First-principles data

3C-silicon carbide (space group #216), carbon-site gold (AuC), charge +3, no free-carrier scattering
functional: HSE06 (partly with r2SCAN force constants) + T-matrix and Boltzmann transport
remark: the same calculation in r2SCAN missed its lab check on dopants that give free carriers; the defect's scattering is probably a little low; from a small supercell, whose images affect the defect strongly
lattice thermal conductivity at 300 K (1e17 defects/cm³): 537 W/(m K)
lattice thermal conductivity at 300 K (1e18 defects/cm³): 513 W/(m K)
lattice thermal conductivity at 300 K (1e19 defects/cm³): 400 W/(m K)
lattice thermal conductivity at 300 K (1e20 defects/cm³): 162 W/(m K)